Simulation summary

Formula  Case  Method  Solute-to-nearest-Ru distance for the Cu solute [Å]  Q_Bader(Cu solute) [e]  Site volume of the Cu solute from Voronoi tessellation [Å^3]
hcp Ru (11-22)[1-100] symmetric tilt grain boundary containing Cu  most stable site, one solute atom per 0.95 nm²  r²SCAN  2.52  0.05  13.8